PET-OMAD-S (machine-learned potential) predicts that the orthorhombic PdNiGe2(100) surface (space group Pmn2_1, orthorhombic) (7.0 Å film) has a surface energy σ of 1.41 J/m². PBE gives trigonal MnFeTe2 (space group P-3m1, trigonal) a formation enthalpy of 0.00 eV atom⁻¹. MACE-MPA-0 (machine-learned potential) predicts that monoclinic SiGeAs2O (space group P2_1, monoclinic) has a formation enthalpy of -0.58 eV atom⁻¹. PBE+D4 gives the (001) surface of rock-salt LaSe (space group Fm-3m) (15.3 Å film) an electron work function of 2.55 eV. MACE-MPA-0 (machine-learned potential) predicts that the (100) surface of Li2CN2 (space group I4/mmm) (3.7 Å film) has a surface energy σ of 0.49 J/m². PBEsol gives Ga3Al3AsP5 (space group Cm) a density ρ of 3.478 g cm⁻³, an average nearest-neighbor distance ⟨dNN⟩ of 2.367 Å, a unit cell dimension a of 16.90 Å, a b-axis lattice constant of 3.885 Å, a unit-cell edge length c of 7.768 Å and a β (conventional cell) of 103.3 degrees. vdW-DF2 gives the tetragonal LaCo2B2(100) surface (space group I4/mmm, tetragonal) (3.6 Å film) (remark: doubtful: it includes the strain energy of another functional's geometry) a surface energy σ of 1.85 J/m². PBE predicts that the tetragonal TiVO4(100) surface (space group I-4m2, tetragonal) (7.5 Å film) has a surface energy σ of 0.42 J/m². LDA predicts that a sheet of FeSe (space group P4/nmm) (1 layer) (remark: doubtful) has an average DOS within approximately ±0.2 eV of the Fermi level of 0.707 states/eV per atom. PBE predicts that orthorhombic ordered TaAs0.5P0.5 (space group Imm2, orthorhombic) has an average DOS within approximately ±0.4 eV of the Fermi level of 0.203 states/eV per atom, a Hill shear modulus of 106.7 GPa and a Young's modulus E in the Hill approximation of 269.5 GPa. optB88-vdW predicts that cubic ordered Hf0.75Zr0.25N (space group Pm-3m, cubic) has an average DOS within approximately ±0.4 eV of the Fermi level of 0.300 states/eV per atom. MACE-MPA-0 (machine-learned potential) predicts that B3PN2 (space group Cmc21) has a bulk modulus of 199 GPa. r2SCAN gives orthorhombic Al6As4SbP (space group C222, orthorhombic) (remark: doubtful) an electron effective mass of 0.30 mₑ. HSE06@PBE predicts that a neutral O interstitial in SnPtS4 (space group Imma) (24-atom cell) has a theoretical maximum bandgap in the neighbourhood of the Fermi energy of 1.526 eV and a theoretical energy gap between occupied and unoccupied states of 1.526 eV. PBE predicts that Pb6SSe5 (space group P2/m) has a Hill shear modulus of 27.60 GPa, a Young's modulus E in the Hill approximation of 69.38 GPa and a Poisson's ratio (Hill) of 0.257. PBE gives tetragonal Zr2CN (space group P4/mmm, tetragonal) an average DOS within approximately ±0.4 eV of the Fermi level of 0.239 states/eV per atom.